Computed values

Calculations on H interstitial in amorphous In-Ga-O (In:Ga = 2:1) (q = -1, H attached to an O that binds Ga at 2.00 Å, In at 2.30 Å and In at 2.50 Å, with the second-nearest O 2.38 Å from H) with r²SCAN (remark: a learned potential made the glass; this method's wavenumbers just missed their lab check) yield a ν_O-H (harmonic) of 3663 cm⁻¹, a length of the O–H bond of 0.970 Å and a Bader charge of the hydrogen atom of 0.56 e. Calculations on the surface reaction CH₃CH(CH₃)NC(CH₃)NC(CH₂)CH₂_ads → CH₃CH(CH₂)NC(CH₃)NC(CH₂)CH₂_ads + H_ads on single-crystal Cu(111) with RPBE//rev-vdW-DF2 (remark: not checked against measurements) yield a ΔE_rxn (species adsorbed separately) of 0.87 eV. With RPBE, we obtain for diffusion of the Si vacancy along the coincidence interface of Si-terminated CoSi2(111) with bcc Ta(110) (5:8 surface cells in registry, relative rotation 24.7°, tantalum strained by 0.5% and -1.5%) (remark: the same calculation in r2SCAN missed its lab check; an idealized interface) a migration barrier along [1̄01] of 1.86 eV, a migration barrier along [12̄1] of 1.86 eV, a lowest-direction migration energy relative to bulk of 0.22 eV and a migration barrier in the easiest direction minus the bulk's, plus the segregation energy of -1.09 eV. Calculations on an In atom (bonded to 6 O at 2.10 to 2.52 Å) in amorphous In2O3 (defect-free, quenched sample 1) with LAK on r²SCAN geometries (remark: such values missed their lab check, which had only other elements; a learned potential made the glass) yield a ¹¹⁵In quadrupolar coupling constant C_Q of 269 MHz. With binary-encounter-Bethe (BEB) theory on Hartree-Fock orbitals with an ωB97M-V threshold, we obtain for gaseous HfCl3(OAc) (name: (acetato)trichlorohafnium) (remark: not checked against measurements; Hartree-Fock's electronic state may differ from DFT's) a maximum total electron-impact ionization cross section of 18.4 Å² and an electron energy at the ionization cross section maximum of 80 eV. With r²SCAN on HSE06 geometries, we obtain for an Al-on-N antisite in w-aluminium nitride (charge -1, spin 1/2, about Cs symmetry, nucleus: Al with 3 N at 1.87 to 1.91 Å and 1 Al at 2.27 Å, 2.27 Å from the atom with the most spin, mean of 2 alike) a ²⁷Al nuclear quadrupole coupling constant (NQCC) of 2.68 MHz and a net unpaired spin inside the atomic Voronoi polyhedron of 0.158 electrons. With PBEsol ΔSCF on r²SCAN geometries, we obtain for P on Si's site in HfSiO4 in I41/amd (charge +1, atom: Si with 4 O at 1.62 to 1.63 Å, 3.6 Å from the defect) (remark: such values missed their lab check; the frozen core may make Si's shifts 10 to 20% too large) an E_B(Si 2p) − E_B(Si 2p, perfect crystal) of 0.27 eV. With LDA, we obtain for wurtzite AlN with Zn on 33.3% of the cation sites and Ta on 16.7% of the cation sites (stress-free, one quasi-random Al24Zn16Ta8N48 cell, single domain) (remark: not checked against measurements; linear only in small strains) an elastic modulus C11 of 298 GPa, an elastic modulus C12 of 143 GPa, an elastic modulus C13 of 127 GPa, an elastic modulus C33 of 219 GPa and an elastic modulus C44 of 79 GPa.